Computed values

crystal & space group & system & measured & theory & computed energy band gap [eV] \\
\hline
PtHg & - & (110) film, about 8 Å thick, with Mn for the outermost Hg & - & PBEsol & 0.00 \\
Sr2PtNiO6 & R-3 & (11-20) surface, 11.1 Å film & - & PBEsol & 0.00 \\
Zr6FeCo5 & Cmmm & (010) surface, 13.3 Å film & - & HISS & 0.00 \\
Ca$_3$Sn(0001) surface & P6$_3$/m & 11.0 Å film & - & HSE06 & 0.00 \\
SrMoWS$_6$ & C2 & - & - & PBEsol & 0.45 \\
NiMoAlB$_2$ & C2/m & - & - & SOGGA & 0.00 \\
TiNiCu$_2$ & - & (001) slab, about 10 Å thick ({001} on the underlying tetragonal axes), with Co for the outermost Cu & - & vdW-DF-cx & 0.00 \\
Zr2N2O & C2/m & (110) surface, 11.7 Å film & - & r2SCAN & 2.00 \\
Pb$_4$GeTe$_5$ & I4 & - & - & HISS & 1.38 \\
Ca$_4$InSb & P4/mmm & - & - & HSE06 & 0.00 \\
Ca$_4$GeS$_5$(100) surface & I4 & 4.4 Å film & - & HSE06 & 2.02 \\
TiWO$_4$ & Pnc2 & - & - & HSEsol & 0.00 \\
V$_3$Ir(110) surface & Fm$\bar{3}$m & 6.3 Å film & bulk V3Ir (A15, Pm-3n): band gap = 0 eV (a metal, no gap) & HSE06 & 0.00 \\
NbPd$_8$(100) surface & I4/mmm & 12.4 Å film & - & HSE06 & 0.00 \\
AuCu$_5$ & P$\bar{6}$2m & - & - & HSEsol & 0.00 \\
CrSeI & P2$_1$/m & atomically thin sheet, 2 layers & - & HSE12s & 1.54 \\